Computed values

Calculations on WSe2 (2H polytype, P63/mmc) containing 6.7×10²⁰ Ti atoms per cm³ on 4.17% of its W lattice sites (layered bulk, neutral dopants in a periodic supercell, undoped r2SCAN+rVV10 lattice parameters, without SOC) with r2SCAN on r2SCAN+rVV10 geometries (remark: not checked against measurements) yield an E_VBM − E_F (pristine host, rigid bands, equal hole concentration) of 0.391 eV and a rigid-band DOS at E_F of the host at the same p-type carrier concentration of 8.7e+21 per eV per cm³.